Task: estimate the r²SCAN result for NiAs-type SnCu.
Answer: ΔE for the lowest-energy site swap of two unlike atoms 2.06 eV